Relaxed structures from a DFT study of Au on Si's site next to interstitial O in Si (Fd-3m)

They can include metastable forms and reference structures, such as a clean host or a free molecule. Learned potentials proposed many of the starting structures, and made any amorphous part.

A periodic cell (AuOSi255, charge +1), relaxed in r2SCAN:
257
Lattice="-10.8885 10.8885 10.8885 10.8885 -10.8885 10.8885 10.8885 10.8885 -10.8885" pbc="T T T"
Si 9.523 9.532 -9.524
Si 10.884 8.168 -8.167
Si 8.165 10.897 -8.163
Si 9.527 6.804 -6.806
Si 6.806 9.531 -6.799
Si 13.602 8.167 -5.455
Si 5.442 5.448 -5.434
Si 8.171 8.169 -5.444
Si 5.44 10.877 -5.427
Si 8.16 13.613 -5.446
Si 4.077 4.095 -4.066
Si 6.815 6.802 -4.082
Si 12.248 6.803 -4.092
Si 4.073 9.513 -4.061
Si 9.533 9.533 -4.089
Si 6.805 12.246 -4.079
Si 4.073 14.958 -4.068
Si 5.45 2.725 -2.72
Si 8.191 5.439 -2.734
Si 13.604 5.438 -2.732
Si 2.711 5.46 -2.691
Si 5.465 8.163 -2.703
Si 10.895 8.171 -2.732
Si 8.175 10.891 -2.724
Si 5.44 13.593 -2.71
Si 2.72 16.328 -2.712
Si 4.084 1.374 -1.356
Si 6.885 4.029 -1.38
Si 12.252 4.068 -1.375
Si 17.67 4.084 -1.362
Si 9.545 6.803 -1.369
Si 14.956 6.803 -1.366
Si 6.831 9.521 -1.354
Si 1.357 14.969 -1.354
Si 6.805 14.965 -1.365
Si 4.079 17.691 -1.353
Si 1.354 4.148 -1.287
Si 4.223 6.676 -1.35
Si 4.073 12.227 -1.347
O 1.881 8.632 -0.466
Si -0.003 0.006 0.006
Si 5.445 0.002 -0.001
Si 2.727 2.739 0.02
Si 8.214 2.685 0
Si 13.606 2.713 -0.004
Si 19.018 2.712 -0.004
Si 5.575 5.361 0.015
Si 10.898 5.438 -0.009
Si 16.309 5.44 -0.001
Si 8.197 8.164 0.003
Si 5.465 10.87 0.004
Si 2.721 13.605 0.001
Si 0.001 16.329 0.012
Si 5.447 16.328 -0.002
Si 2.718 19.055 0.003
Si 3.089 7.87 0.296
Si 1.353 12.235 1.34
Si 6.843 1.329 1.352
Si 12.254 1.349 1.36
Si 1.36 1.37 1.362
Si 17.673 1.353 1.369
Si 4.197 4.012 1.356
Si 9.552 4.072 1.357
Si 14.959 4.075 1.364
Si 6.867 6.791 1.376
Si 12.251 6.81 1.357
Si 9.545 9.536 1.363
Si 6.815 12.248 1.364
Si 4.085 14.967 1.358
Si 1.359 17.693 1.366
Au 1.381 6.65 1.516
Si 4.223 9.516 1.49
Si 16.335 -2.72 2.727
Si 2.719 0.003 2.717
Si 8.183 -0.023 2.72
Si 13.609 -0.01 2.727
Si 0.004 2.749 2.707
Si 5.509 2.67 2.743
Si 10.901 2.715 2.72
Si 16.312 2.71 2.73
Si 8.208 5.43 2.737
Si 13.605 5.447 2.72
Si -0.146 8.164 2.673
Si 10.898 8.175 2.728
Si 2.711 10.857 2.707
Si 8.191 10.9 2.727
Si 0.001 13.597 2.716
Si 5.442 13.601 2.719
Si -2.726 16.333 2.727
Si 2.72 16.326 2.716
Si 2.965 5.401 2.765
Si 5.575 8.152 2.806
Si 1.384 4.13 4.036
Si 1.354 9.453 4.019
Si 9.521 -4.087 4.087
Si 14.973 -4.08 4.088
Si 1.356 -1.356 4.077
Si 6.779 -1.36 4.057
Si 12.245 -1.368 4.086
Si 14.961 1.346 4.097
Si -1.358 1.381 4.076
Si 4.084 1.357 4.079
Si 9.531 1.36 4.073
Si 6.837 4.074 4.092
Si 12.251 4.085 4.082
Si 17.663 4.072 4.094
Si -1.414 6.797 4.085
Si 9.552 6.809 4.094
Si 14.959 6.803 4.092
Si 6.885 9.546 4.138
Si -1.365 12.236 4.071
Si 4.077 12.233 4.071
Si -4.087 14.972 4.088
Si 1.36 14.963 4.073
Si 6.801 14.967 4.084
Si 4.073 17.693 4.073
Si 4.197 6.811 4.155
Si 8.119 -2.727 5.407
Si 13.609 -2.723 5.45
Si -0.001 0.012 5.434
Si 5.433 -0.003 5.44
Si 10.879 0.001 5.432
Si 2.731 2.745 5.422
Si 13.603 2.724 5.443
Si 0.004 5.46 5.418
Si 2.727 8.147 5.428
Si -0.01 10.847 5.409
Si 5.45 10.886 5.442
Si -2.722 13.604 5.44
Si 2.718 13.596 5.431
Si 0.005 16.328 5.433
Si 5.426 16.325 5.431
Si 10.889 -5.437 5.458
Si 8.182 2.715 5.452
Si 5.509 5.423 5.497
Si 10.901 5.446 5.451
Si 16.312 5.436 5.457
Si -2.759 8.17 5.455
Si 8.214 8.167 5.482
Si 9.45 -1.337 6.74
Si 9.523 -6.793 6.819
Si 6.773 -4.079 6.788
Si 12.241 -4.062 6.82
Si 4.067 -1.359 6.796
Si 1.359 1.381 6.786
Si 6.784 1.373 6.794
Si 12.229 1.374 6.793
Si -1.358 4.091 6.786
Si 4.084 4.088 6.809
Si 9.531 4.094 6.806
Si -4.104 6.797 6.814
Si 1.36 6.804 6.797
Si 6.843 6.814 6.838
Si 12.254 6.806 6.817
Si -6.812 9.533 6.814
Si -1.367 9.514 6.796
Si 4.084 9.522 6.793
Si 9.555 9.538 6.835
Si -4.084 12.246 6.802
Si 1.363 12.219 6.776
Si 6.805 12.253 6.809
Si -1.348 14.962 6.79
Si 4.073 14.963 6.796
Si 8.123 -5.446 8.149
Si 10.782 -2.698 8.077
Si 0.005 13.589 8.146
Si 10.879 -8.13 8.208
Si 5.417 -2.722 8.155
Si 2.716 0.015 8.152
Si 8.13 0.014 8.153
Si 13.586 0.015 8.152
Si -0.001 2.733 8.155
Si 5.433 2.727 8.17
Si 10.879 2.735 8.166
Si -2.723 5.441 8.158
Si 2.719 5.449 8.163
Si 8.183 5.447 8.189
Si -5.455 8.167 8.174
Si -0.003 8.16 8.161
Si 5.445 8.168 8.165
Si 10.902 8.167 8.186
Si -8.168 10.899 8.178
Si -2.722 10.883 8.162
Si 2.721 10.877 8.156
Si 8.166 10.893 8.172
Si 5.431 13.606 8.162
Si 12.022 -1.227 9.394
Si 9.521 -9.518 9.541
Si 9.455 -4.042 9.493
Si 1.36 -1.35 9.516
Si 6.76 -1.342 9.509
Si -1.356 1.367 9.522
Si 4.067 1.371 9.525
Si 9.45 1.426 9.504
Si 1.356 4.09 9.523
Si 6.779 4.11 9.527
Si -1.366 6.802 9.523
Si 4.076 6.814 9.525
Si 9.538 6.809 9.546
Si -9.524 9.534 9.539
Si -4.085 9.525 9.525
Si 1.365 9.516 9.521
Si 6.804 9.53 9.53
Si -1.334 12.22 9.517
Si 4.077 12.241 9.522
Si 10.742 -5.394 10.891
Si 2.715 -2.714 10.881
Si 8.098 -2.705 10.871
Si 0.006 0.01 10.884
Si 5.417 0.011 10.889
Si 10.783 0.089 10.865
Si -2.718 2.722 10.886
Si 2.714 2.733 10.888
Si 8.119 2.76 10.893
Si -0.004 5.445 10.887
Si 5.428 5.462 10.892
Si -2.724 8.162 10.886
Si 2.718 8.163 10.889
Si 8.164 8.169 10.893
Si 0.014 10.869 10.888
Si 5.433 10.881 10.888
Si 6.772 -4.081 12.248
Si 9.455 -1.327 12.209
Si 6.773 1.378 12.246
Si -4.085 6.802 12.247
Si -6.812 9.53 12.241
Si -1.35 9.51 12.246
Si 9.474 -6.807 12.258
Si 4.067 -1.356 12.252
Si 1.359 1.371 12.252
Si -1.362 4.084 12.251
Si 4.073 4.093 12.25
Si 9.521 4.08 12.253
Si 1.359 6.801 12.25
Si 6.804 6.808 12.253
Si 4.079 9.52 12.253
Si 8.113 -5.45 13.617
Si 5.42 -2.721 13.615
Si 2.715 0.01 13.617
Si 8.123 0.018 13.612
Si 0.005 2.734 13.616
Si 5.426 2.735 13.618
Si -2.726 5.44 13.611
Si 2.72 5.45 13.617
Si -5.46 8.163 13.593
Si 0.001 8.155 13.615
Si 6.782 -1.359 14.971
Si 1.363 -1.347 14.987
Si -1.348 1.376 14.981
Si 4.073 1.37 14.981
Si 1.36 4.094 14.981
Si 2.718 -2.718 16.343
Si 5.431 0.005 16.338
Si -2.722 2.726 16.339
Si 2.718 2.735 16.347
Si 0.005 0.02 16.355
Si 1.363 1.39 17.725

A periodic cell (AuOSi255, net moment 1 μB), relaxed in r2SCAN:
257
Lattice="-10.8885 10.8885 10.8885 10.8885 -10.8885 10.8885 10.8885 10.8885 -10.8885" pbc="T T T"
Si 12.023 9.541 -6.818
Si 9.47 12.299 -6.82
Si 8.112 8.182 -5.459
Si 10.789 10.953 -5.441
Si 8.131 13.642 -5.438
Si 11.906 7.127 -4.404
Si 9.518 4.11 -4.095
Si 6.78 6.809 -4.087
Si 9.402 9.615 -4.096
Si 6.758 12.286 -4.085
O 13.074 6.334 -3.61
Si 5.438 2.718 -2.716
Si 10.899 2.747 -2.737
Si 2.719 5.433 -2.71
Si 8.149 5.454 -2.731
Si 5.428 8.167 -2.716
Si 10.765 8.297 -2.745
Si 8.089 10.942 -2.705
Si 5.416 13.637 -2.716
Si 2.716 16.344 -2.715
Si 13.839 5.315 -2.592
Si 9.53 1.381 -1.374
Si 6.8 4.085 -1.362
Si 4.075 6.801 -1.353
Si 9.517 6.817 -1.387
Si 1.362 9.531 -1.355
Si 6.781 9.531 -1.351
Si 9.521 12.249 -1.363
Si 4.075 12.256 -1.357
Si 1.36 14.979 -1.354
Si 4.083 1.352 -1.348
Si 1.363 4.067 -1.345
Si 12.277 4.069 -1.346
Si 5.434 -0.011 0.023
Si 10.891 0.013 -0.012
Si 2.72 2.7 0.023
Si 8.163 2.725 -0.003
Si 13.628 2.708 0.014
Si 0.008 5.444 0.006
Si 5.438 5.438 0.005
Si 10.899 5.459 -0.025
Si 2.72 8.168 0.007
Si 8.161 8.168 -0.005
Si 13.615 8.15 -0.017
Si 0.006 10.896 0.008
Si 5.431 10.894 0.011
Si 10.894 10.878 -0.015
Si 2.721 13.619 0.006
Si -0.001 16.338 0.01
Si 2.72 19.053 0.011
Si 9.53 4.096 1.342
Si 4.078 -1.384 1.395
Si 9.535 -1.353 1.353
Si 1.356 1.33 1.393
Si 6.806 1.358 1.365
Si 12.252 1.358 1.364
Si 17.68 1.367 1.356
Si -1.352 4.085 1.366
Si 4.083 4.071 1.371
Si 14.98 4.083 1.373
Si 1.365 6.805 1.369
Si 6.801 6.804 1.359
Si 12.251 6.807 1.354
Si -1.345 9.534 1.375
Si 4.075 9.532 1.37
Si 9.529 9.525 1.352
Si 1.362 12.261 1.369
Si 6.803 12.253 1.363
Si 4.084 14.981 1.365
Si 1.357 17.702 1.377
Si 8.176 0.002 2.721
Si 13.605 -0.003 2.725
Si 19.03 0.008 2.715
Si -0.001 2.724 2.727
Si 5.434 2.699 2.733
Si 10.891 2.734 2.71
Si 16.329 2.723 2.732
Si -2.698 5.444 2.748
Si 2.724 5.44 2.726
Si 8.163 5.44 2.716
Si 13.611 5.45 2.719
Si 0.008 8.168 2.733
Si 5.443 8.168 2.721
Si 10.886 8.163 2.716
Si -2.719 10.895 2.724
Si 2.72 10.898 2.731
Si 8.169 10.887 2.716
Si 0.006 13.626 2.733
Si 5.448 13.62 2.726
Si 2.747 16.363 2.742
Si -0.1 19.052 2.658
Si 2.695 -0.061 2.784
Si -1.486 17.708 3.997
Si 6.824 -1.362 4.085
Si 12.249 -1.364 4.086
Si 17.656 -1.346 4.069
Si 4.078 1.328 4.106
Si 9.535 1.37 4.075
Si 14.957 1.367 4.085
Si 1.364 4.079 4.088
Si 6.803 4.074 4.08
Si 12.247 4.092 4.078
Si -1.347 6.809 4.1
Si 4.086 6.804 4.082
Si 9.523 6.803 4.077
Si -4.083 9.532 4.082
Si 1.362 9.534 4.089
Si 6.806 9.529 4.079
Si 12.25 9.522 4.077
Si -1.359 12.259 4.086
Si 4.081 12.265 4.087
Si 1.373 15.003 4.085
Au 2.743 -2.574 5.297
Si -0.123 16.357 5.314
Si 8.182 -2.723 5.446
Si 13.605 -2.727 5.45
Si 10.892 0.007 5.441
Si 16.309 0.01 5.447
Si 2.72 2.712 5.446
Si 8.183 2.733 5.441
Si 13.602 2.733 5.444
Si 5.445 5.439 5.441
Si 10.891 5.454 5.442
Si -2.723 8.17 5.446
Si 2.723 8.167 5.439
Si 8.165 8.165 5.441
Si -5.445 10.89 5.444
Si -0.003 10.895 5.448
Si 5.447 10.893 5.44
Si -2.728 13.616 5.443
Si 5.482 0.001 5.463
Si 0.006 5.441 5.451
Si 2.727 13.628 5.461
Si 6.838 -4.092 6.814
Si 12.25 -4.091 6.813
Si 4.173 -1.373 6.836
Si 9.538 -1.358 6.805
Si 14.96 -1.36 6.809
Si 1.357 1.345 6.798
Si 6.834 1.375 6.807
Si 12.248 1.368 6.807
Si -1.363 4.083 6.807
Si 4.084 4.076 6.802
Si 9.536 4.093 6.804
Si 14.955 4.102 6.806
Si -4.084 6.81 6.808
Si 1.364 6.806 6.801
Si 6.804 6.803 6.801
Si 12.253 6.81 6.805
Si -6.803 9.529 6.807
Si -1.366 9.534 6.808
Si 4.08 9.532 6.794
Si 9.541 9.511 6.802
Si 6.849 12.214 6.801
Si -4.087 12.252 6.807
Si 1.363 12.257 6.804
Si 4.189 14.889 6.82
Si 2.747 -0.019 8.137
Si 5.431 8.164 8.149
Si 8.19 -5.452 8.175
Si 5.498 -2.734 8.196
Si 10.895 -2.72 8.169
Si 8.182 0.002 8.17
Si 13.605 0.005 8.17
Si -0.001 2.712 8.162
Si 5.45 2.718 8.161
Si 10.891 2.73 8.17
Si -2.722 5.447 8.167
Si 2.716 5.438 8.156
Si 8.167 5.444 8.164
Si -5.443 8.17 8.172
Si 0.003 8.169 8.157
Si 10.894 8.16 8.17
Si -8.164 10.885 8.171
Si -2.726 10.896 8.171
Si 2.723 10.892 8.161
Si 8.19 10.864 8.167
Si 5.515 13.549 8.187
Si 6.836 -6.816 9.539
Si 9.542 -4.082 9.534
Si 1.373 -1.363 9.496
Si 6.84 -1.361 9.547
Si 4.084 1.357 9.518
Si 9.535 1.365 9.531
Si -4.085 4.088 9.528
Si 1.36 4.077 9.521
Si 6.804 4.083 9.524
Si -6.804 6.81 9.535
Si -1.352 6.807 9.518
Si 4.066 6.805 9.509
Si 9.526 6.804 9.528
Si -9.525 9.523 9.532
Si -4.086 9.531 9.537
Si 1.358 9.533 9.519
Si 6.788 9.524 9.506
Si 4.092 12.238 9.528
Si 4.189 -4.097 9.61
Si 8.183 -8.176 10.898
Si 8.194 -2.72 10.907
Si 5.448 -0.003 10.88
Si -2.723 2.725 10.89
Si 2.721 2.717 10.881
Si 8.165 2.721 10.887
Si 0.002 5.441 10.881
Si 5.416 5.439 10.863
Si -5.439 5.45 10.893
Si -2.705 8.17 10.878
Si 2.714 8.167 10.878
Si 8.131 8.16 10.858
Si 5.441 10.879 10.888
Si 10.887 10.884 10.887
Si 5.515 -5.464 10.95
Si 4.081 -1.364 12.235
Si 1.362 1.354 12.239
Si 6.803 1.36 12.247
Si -1.353 4.08 12.246
Si 4.075 4.08 12.244
Si -4.054 6.804 12.236
Si 1.359 6.804 12.243
Si 6.758 6.807 12.213
Si 4.069 9.526 12.244
Si 9.47 9.542 12.201
Si 6.849 -4.078 12.286
Si 9.521 4.085 12.251
Si 5.447 -2.718 13.606
Si 2.72 -0.008 13.602
Si 0.006 2.715 13.603
Si 5.431 2.712 13.605
Si -2.707 5.441 13.609
Si 2.716 5.441 13.606
Si 8.089 5.428 13.558
Si -5.407 8.148 13.61
Si 0.003 8.17 13.604
Si 5.421 8.164 13.601
Si 6.788 -6.783 14.975
Si 4.08 -4.072 14.968
Si -1.345 1.348 14.966
Si 4.075 1.352 14.967
Si -4.049 4.065 14.972
Si 1.362 4.077 14.968
Si 6.782 4.074 14.969
Si -6.715 6.774 14.984
Si -1.351 6.806 14.969
Si 4.072 6.802 14.971
Si 5.431 -5.427 16.336
Si 2.723 -2.716 16.332
Si 0.008 -0.01 16.331
Si -2.695 2.704 16.331
Si 2.72 2.716 16.331
Si -5.39 5.415 16.345
Si 0.006 5.442 16.331
Si 5.428 5.439 16.332
Si 1.365 1.353 17.695
Si -1.347 4.077 17.693
Si 4.075 4.075 17.699
Si 0.008 2.717 19.056
Si -1.352 1.357 20.414

A periodic cell (AuOSi255, charge -1), relaxed in r2SCAN:
257
Lattice="-10.8885 10.8885 10.8885 10.8885 -10.8885 10.8885 10.8885 10.8885 -10.8885" pbc="T T T"
Si 8.2 8.17 -5.488
Si 10.893 5.464 -5.43
Si 9.536 4.083 -4.083
Si 14.972 4.105 -4.058
Si 6.861 6.79 -4.15
Si 12.251 6.821 -4.072
Si 9.521 9.531 -4.085
Si 6.801 12.254 -4.089
Si 5.518 8.163 -2.831
Si 10.889 2.726 -2.71
Si 8.177 5.443 -2.734
Si 13.609 5.461 -2.706
Si 10.883 8.176 -2.72
Si 2.787 10.919 -2.747
Si 8.149 10.887 -2.721
Si 5.471 13.643 -2.722
Si 4.208 6.679 -1.592
Si 4.079 1.364 -1.362
Si 9.532 1.356 -1.355
Si 14.962 1.354 -1.355
Si 1.372 4.104 -1.365
Si 6.822 4.066 -1.38
Si 12.248 4.091 -1.352
Si 17.672 4.065 -1.363
Si 9.523 6.809 -1.362
Si 6.783 9.516 -1.365
Si 9.518 12.242 -1.361
Si 4.103 12.281 -1.403
Si 1.365 14.957 -1.36
Si 4.072 17.688 -1.357
O 3.205 7.683 -0.802
Si 0.005 0.006 -0.003
Si 5.438 0.006 0.004
Si 10.892 -0.004 0.004
Si 16.334 0 0.002
Si 2.718 2.731 -0.005
Si 8.171 2.717 -0.002
Si 13.608 2.725 0.004
Si 5.459 5.428 -0.036
Si 10.882 5.45 0.004
Si 8.156 8.169 -0.005
Si 5.411 10.901 -0.016
Si 10.881 10.882 -0.004
Si 2.725 13.595 0
Si 8.158 13.608 -0.002
Si 0.004 16.326 -0.007
Si 5.441 16.33 0.001
Si 2.715 19.056 -0.006
Si 0.03 10.86 0.192
Si 2.364 8.522 0.301
Si 4.067 4.111 1.346
Si 6.776 6.82 1.346
Si 9.522 -1.358 1.364
Si 14.971 -1.36 1.362
Si 1.364 1.368 1.361
Si 6.797 1.372 1.364
Si 12.245 1.365 1.364
Si 17.699 1.366 1.355
Si -1.353 4.095 1.353
Si 9.515 4.091 1.364
Si 14.972 4.09 1.359
Si 12.246 6.817 1.355
Si -1.414 9.528 1.439
Si 9.52 9.523 1.361
Si 6.792 12.241 1.353
Si 1.36 12.303 1.44
Si -1.357 14.969 1.358
Si 4.078 14.965 1.359
Si 1.365 17.69 1.353
Si -1.351 20.418 1.351
Si 1.228 6.846 1.46
Si 4.04 9.659 1.46
Si 10.886 -2.721 2.722
Si 2.723 0.006 2.725
Si 8.161 0.008 2.724
Si 13.608 0.002 2.722
Si 19.069 0.004 2.706
Si 0.001 2.73 2.718
Si 5.43 2.744 2.717
Si 10.879 2.726 2.724
Si 16.334 2.725 2.715
Si -2.723 5.445 2.726
Si 2.7 5.48 2.714
Si 8.144 5.458 2.717
Si 13.606 5.456 2.711
Si 5.407 8.188 2.714
Si 10.881 8.164 2.725
Si 8.157 10.886 2.718
Si 5.442 13.611 2.726
Si 2.723 16.334 2.721
Si 0.015 19.057 2.707
Si -0.091 8.179 2.837
Si -2.765 10.896 2.767
Si 2.709 10.979 2.837
Si -0.009 13.654 2.767
Si 4.08 -4.081 4.081
Si 14.966 -4.079 4.082
Si 1.362 -1.357 4.084
Si 6.791 -1.362 4.067
Si 12.25 -1.363 4.084
Si 17.712 -1.355 4.058
Si -1.358 1.367 4.079
Si 4.088 1.368 4.086
Si 9.536 1.351 4.094
Si 14.977 1.365 4.073
Si 1.362 4.093 4.08
Si 6.803 4.084 4.086
Si 12.25 4.097 4.066
Si 17.692 4.083 4.083
Si 4.071 6.817 4.086
Si 9.519 6.8 4.086
Si -4.112 9.523 4.112
Si 1.344 9.543 4.126
Si 6.794 9.525 4.079
Si 12.245 9.526 4.083
Si 9.521 12.245 4.078
Si -1.368 12.256 4.097
Si 1.364 15 4.112
Si -1.338 17.692 4.059
Si -1.414 6.791 4.155
Si 4.097 12.301 4.155
Si 5.44 -5.442 5.444
Si 2.724 -2.716 5.446
Si 8.15 -2.722 5.418
Si -0.002 0.004 5.444
Si 5.455 0.004 5.446
Si 16.352 -0.002 5.415
Si -2.721 2.722 5.444
Si 2.722 2.728 5.443
Si 8.171 2.717 5.446
Si 13.61 2.738 5.418
Si 5.439 5.448 5.441
Si 10.883 5.433 5.446
Si 8.159 8.166 5.443
Si 13.604 8.163 5.445
Si 10.883 10.89 5.444
Si 8.165 13.609 5.444
Si 13.608 -2.72 5.45
Si 10.898 -0.011 5.461
Si -0.002 5.436 5.462
Si -2.758 8.17 5.487
Si 2.717 8.171 5.46
Si -0.015 10.902 5.474
Si 5.451 10.889 5.462
Si -2.726 13.614 5.451
Si 2.718 13.646 5.487
Si 6.805 -4.085 6.797
Si 12.225 -4.104 6.773
Si 4.089 -1.357 6.805
Si 9.532 -1.413 6.786
Si 14.991 -1.337 6.774
Si 6.832 1.345 6.819
Si 1.36 1.365 6.804
Si 12.3 1.357 6.785
Si -1.362 4.077 6.816
Si 4.09 4.08 6.808
Si 9.542 4.056 6.819
Si 14.973 4.083 6.797
Si -4.105 6.804 6.831
Si 1.362 6.801 6.817
Si 6.808 6.798 6.807
Si 12.244 6.799 6.804
Si -1.369 9.527 6.824
Si 4.086 9.526 6.817
Si 9.522 9.527 6.803
Si -4.083 12.24 6.806
Si 6.81 12.25 6.816
Si 1.36 12.257 6.824
Si 13.613 -5.519 8.058
Si 10.859 -2.789 8.142
Si 10.889 -8.151 8.168
Si 8.133 -5.472 8.166
Si 5.452 -2.72 8.164
Si 2.724 0.004 8.162
Si 8.208 -0.032 8.168
Si -0.004 2.715 8.173
Si 5.458 2.713 8.164
Si 10.92 2.681 8.168
Si 2.727 5.437 8.172
Si 8.175 5.43 8.164
Si 13.608 5.436 8.164
Si -2.711 5.459 8.173
Si -5.462 8.167 8.183
Si 0.004 8.168 8.175
Si 5.45 8.161 8.172
Si 10.884 8.164 8.162
Si -2.727 10.887 8.178
Si 2.719 10.884 8.175
Si 8.172 10.891 8.173
Si -5.444 13.599 8.155
Si 5.429 13.598 8.173
Au 12.111 -1.224 9.44
Si 9.534 -9.519 9.527
Si 4.089 -4.073 9.532
Si 9.495 -4.104 9.486
Si 1.36 -1.355 9.523
Si 6.819 -1.366 9.528
Si 4.088 1.36 9.525
Si -4.066 4.104 9.525
Si 1.36 4.079 9.53
Si 6.832 4.056 9.53
Si -1.355 6.814 9.534
Si 4.095 6.793 9.531
Si 9.528 6.8 9.525
Si -4.092 9.528 9.536
Si 1.366 9.521 9.534
Si 6.809 9.528 9.53
Si 12.242 9.528 9.523
Si 9.606 1.282 9.553
Si 8.168 -8.16 10.886
Si 5.446 -5.442 10.889
Si 10.875 -5.413 10.873
Si 2.721 -2.716 10.882
Si 8.182 -2.726 10.888
Si 5.45 -0.005 10.882
Si 2.723 2.717 10.886
Si 8.209 2.679 10.884
Si -0.001 5.442 10.89
Si 5.462 5.426 10.887
Si -2.726 8.168 10.893
Si 2.73 8.157 10.891
Si 8.17 8.164 10.886
Si 6.812 -4.079 12.248
Si 4.086 -1.366 12.241
Si 1.358 1.35 12.239
Si 6.807 1.356 12.246
Si -1.367 4.077 12.244
Si 4.082 4.082 12.247
Si -4.09 6.805 12.248
Si 6.806 6.805 12.247
Si -6.817 9.53 12.244
Si 1.359 6.805 12.25
Si 5.443 -2.724 13.61
Si 2.719 -0.016 13.596
Si -0.005 2.707 13.594
Si 5.445 2.717 13.599
Si -2.725 5.442 13.604
Si 2.721 5.442 13.607
Si 8.171 5.443 13.599
Si -5.457 8.17 13.6
Si 5.445 8.166 13.607
Si 4.084 1.337 14.947
Si 1.354 4.063 14.946
Si 4.08 -4.081 14.969
Si -4.084 4.084 14.971
Si 6.812 4.076 14.955
Si -1.366 6.799 14.961
Si 5.441 -5.44 16.333
Si 5.424 -0.005 16.346
Si 2.717 2.688 16.289
Si 0.001 5.424 16.303
Si 5.452 5.435 16.306
Si 4.097 4.026 17.627
Si 4.066 -1.363 17.705
Si 1.357 1.366 17.691
Si -1.366 4.087 17.688
Si 2.712 0.004 19.057
